Crystal; Space group; Case; Method; Remark; Result
Br3Y; -; neutral Br vacancy in a sheet, 32-atom cell; HSE06; doubtful: the cell's symmetry or starting geometry may have kept it from a lower structure; "calculated largest energy gap near the Fermi level 4.717 eV; maximum site-projected spin moment 0.122 μ_B"
Au3BiIn3Sb2; P3m1; (11-20) facet, 4.6 Å film; HSE06; -; work function φ 4.3 eV
Cd2S3SeZn2; R3m; neutral antisite S on the Se sublattice, 32-atom cell; HISS; -; "calculated largest energy gap near the Fermi level 2.700 eV; calculated HOMO-LUMO gap 2.700 eV"
rock-salt ThC; Fm-3m; O substituting for C, 1 in 16; r²SCAN+D3(BJ); -; average DOS within approximately ±0.4 eV of the Fermi level 0.413 states/eV per atom
Pd5Rh; Cmmm; (100) facet, 7.7 Å film; WC; doubtful; average DOS within approximately ±0.2 eV of the Fermi level 2.147 states/eV per atom
AlO6ScY2; R-3; (11-20) facet, 10.9 Å film; N12; -; electron affinity χ 2.0 eV
NiYZn3; P21/m; (010) facet, 8.0 Å film; PBEsol; -; work function φ 3.8 eV
In3Pu; Pm-3m; -; HSE06; -; "average DOS within approximately ±0.4 eV of the Fermi level 0.868 states/eV per atom; electron spin polarization in an energy window around EF -5.14 %; maximum site-projected spin moment 5.304 μ_B"
O2W; Fm-3m; (110) facet, 3.5 Å film; PBEsol; -; surface formation energy 1.0 J/m2
CsHO; Pnma; (100) facet, 4.4 Å film; HISS+SOC; doubtful: it includes the strain energy of another functional's geometry; surface formation energy 0.1 J/m2
Au2RhSc; I4/mmm; substitutional Zr on the Sc site, 1 in 9; r2SCAN; -; "a-axis length 3.916 Å; lattice parameter c 8.692 Å; average of the 12 shortest interatomic distances from the doping site 2.872 Å; atomic volume change ΔΩ/Ω0 0.138 %"
Rh3Ti2Y; P4/mmm; (110) facet, 8.7 Å film; r2SCAN; -; work function φ 3.8 eV
Cr5Se2Te6; C2/m; neutral Se vacancy, 26-atom cell, from the pure elements; SevenNet-0 (machine-learned potential); -; E_f 2.2 eV
InSSb; C2/m; -; r²SCAN+D4; -; hole eff. mass (directional harmonic avg.) 0.593 m₀
SrZn; Pnma; (001) facet, 15.5 Å film; WC; doubtful: it includes the strain energy of another functional's geometry; surface formation energy 0.6 J/m2
Ir2Rh; P4/mmm; (110) surface, 7.6 Å film; SG4; -; calculated bandgap 0.0 eV
LaSb2; P21/c; (010) facet, 14.5 Å film; MACE-MPA-0 (machine-learned potential); -; surface formation energy 0.5 J/m2
Mg2HgZnS4; P3m1; (11-20) surface, 6.0 Å film; r²SCAN+SOC; doubtful: it includes the strain energy of another functional's geometry; surface formation energy 0.5 J/m2
Au5InY4; P4/mmm; (110) facet, 5.0 Å film; PBEsol; -; surface formation energy 1.0 J/m2
LaRh2CoGa4; R-3m; neutral Ga-on-La antisite, 32-atom cell, from the pure elements; MACE-MPA-0 (machine-learned potential); -; E_f 2.6 eV
F6FeMnSn; C2; -; LDA; doubtful: it includes the strain energy of another functional's geometry; enthalpy of mixing ΔH_mix from the P-31m end members Mn2SnF6 and Fe2SnF6 37.71 meV atom⁻¹
Ag2CdGeSe3Te; Amm2; -; PET-OMAD-S (machine-learned potential); -; θD^el 158.7 K
AsPtSr; P-6m2; (11-20) facet, 6.4 Å film; r2SCAN; -; work function φ 3.6 eV
Li7O6Ta; R3; substitutional Zn on the Li site (site 2 of 3), 1 in 14; HSE06; -; substitution energy E_sub 4.0 eV
Cr2NRh; P-6m2; neutral Rh vacancy, 36-atom cell, from the pure elements; PBEsol; -; E_f 3.4 eV
Ta5B2Si; Fmmm; -; PBEsol; -; average DOS within approximately ±0.4 eV of the Fermi level 0.342 states/eV per atom
Pb3S4Sn; R-3m; neutral antisite Sn on the Pb sublattice (site 1 of 2), 32-atom cell; HSE06; -; "calculated largest energy gap near the Fermi level 0.467 eV; calculated HOMO-LUMO gap 0.467 eV"
BC2F2LiO4; Cmcm; substitutional N on the O site (site 1 of 2), 1 in 16; WC; -; "total spin magnetic moment of the cell 1 μ_B; maximum site-projected spin moment 0.864 μ_B"
BaLu4O9Sr2; R32; -; HSE06; -; E_form -3.3 eV atom⁻¹
ordered Ge0.75Si0.25C; Cm; (010) facet, 9.8 Å film; mBEEF; doubtful: it includes the strain energy of another functional's geometry; surface formation energy 1.0 J/m2
Ga6Hf5; Cmmm; neutral Hf vacancy (site 2 of 3), 44-atom cell, Hf-rich; PBEsol; -; E_f 3.3 eV
Cl3MoO; P21/c; neutral Cl vacancy (site 2 of 3), 40-atom cell; r2SCAN; -; "total spin magnetic moment of the cell 7 μ_B; maximum site-projected spin moment 0.579 μ_B"